Simulation summary

According to HSE06 hybrid DFT, Cr2FeCo9N3 in P-3m1, #164 has a theoretical band-gap energy of 0.00 eV.
At the r2SCAN meta-GGA level, FePd3Cu in Cmcm, #63 shows a theoretical band-gap energy of 0.00 eV.
At the HSE06 hybrid DFT level, Lu3PbC in Pm-3m, #221 (on the lattice of Lu3SnC) shows a theoretical band-gap energy of 0.00 eV.
Experiment gives SrRuO3 (phase not stated) a band gap of 0 eV (metallic, no gap). According to r2SCAN meta-GGA, SrRuO3 in Imma, #74 has a theoretical band-gap energy of 0.00 eV.
At the optB88-vdW level, TaRhCu4 in F-43m, #216 shows a theoretical band-gap energy of 0.00 eV.
At the r²SCANh level, Ag2SiO3 in P212121 (-0.8% uniaxial strain along [010]) shows a theoretical band-gap energy of 1.73 eV.
According to DFT-LDA, Ga2AlAsN2 in C222_1, #20 has a theoretical band-gap energy of 0.98 eV.
At the HSE06 hybrid DFT level, As3N5 in C2/c, #15 shows a theoretical band-gap energy of 3.44 eV.
According to HSE06 hybrid DFT, Sc2W2BC2 in P1, #1 has a theoretical band-gap energy of 0.00 eV.
At the HSE06 hybrid DFT level, CsNbCl6 in R-3m, #166 shows a theoretical band-gap energy of 3.33 eV.
At the DFT-LDA level, NaP3O8 in C2/m (-3% uniaxial strain along [001]) shows a theoretical band-gap energy of 4.80 eV.
At the HISS level, HoCo3B2 in P6/mmm, #191 shows a theoretical band-gap energy of 0.00 eV.
At the LAK level, RuIrCo in P3m1, #156 (at 4 GPa) shows a theoretical band-gap energy of 0.00 eV.
At the revTPSS level, Na2SeO4 in Cmcm, #63 shows a theoretical band-gap energy of 3.71 eV.
According to r²SCAN+rVV10, Ti3NbSe8 in P-3m1, #164 has a theoretical band-gap energy of 0.00 eV.
At the DFT-LDA level, Fe7Al in I4/mmm, #139 (+1.2% biaxial strain in the (001) plane) shows a theoretical band-gap energy of 0.00 eV.
According to B3LYP, Ge5C3 in P-43m, #215 has a theoretical band-gap energy of 0.68 eV.
According to r2SCAN meta-GGA, ordered CdAl1.5Ga0.5Se4 in C2, #5 has a theoretical band-gap energy of 2.51 eV.
At the TASK level, ordered Mg0.25Zn0.75Se0.5Te0.5 in P3m1, #156 shows a theoretical band-gap energy of 2.22 eV.
At the r²SCAN+SOC level, Ta3Ti2W3 in Immm, #71 (+1.6% uniaxial strain along [001], other dimensions held) shows a theoretical band-gap energy of 0.00 eV.
At the HSE06 hybrid DFT level, Li2Ge2Se3 in C2/m shows a theoretical band-gap energy of 1.25 eV.
According to PBE0@PBE, SnMg2F6 in P-62m, #189 (+1% uniaxial strain along [0001], other dimensions held) has a theoretical band-gap energy of 5.98 eV.
According to HSE06 hybrid DFT, ScTa5 in Cmmm, #65 (at 1 GPa) has a theoretical band-gap energy of 0.00 eV.
According to revM11, Al8As7Sb in I-42m has a theoretical band-gap energy of 6.10 eV.